When C10H4O9Sr2 (C2/c) is calculated with r2SCAN+rVV10, the nearest neighbours (H–O) is 0.98 Å, the nearest neighbours (H–C) is 1.08 Å, the nearest neighbours (C–O) is 1.26 Å, the nearest neighbours (C–C) is 1.39 Å and the nearest neighbours (Sr–O) is 2.50 Å.
We ran r2SCAN+U on V2Cr4O9 (P-3c1) and found that its gap slope with pressure is -5.5 meV/GPa, its calculated gap slope with log volume is 1.27 eV, its calculated least direct gap slope with log volume is 1.28 eV, its log moment slope with log volume is 0.30 and its hydrostatic bulk modulus is 231 GPa.